First-principles data

crystal & symmetry & case & functional & r2SCAN-calculated critical temperature for superconductivity at an electron doping level of 0.1 per atom [K] & r2SCAN superconducting transition temperature from anisotropic theory with 0.1 added electrons per atom [K] & λ (r2SCAN, electron doping of 0.1 e/atom) & r2SCAN logarithmically averaged phonon energy ħω_log with 0.1 added electrons per atom [meV] \\
\hline
Ga$_{4}$GeSb$_{2}$Te & I$\bar{4}$, no. 82 & carriers: electrons, per-atom: 0.1 & r²SCAN & 3.8 & 3.9 & 0.81 & 7.5 \\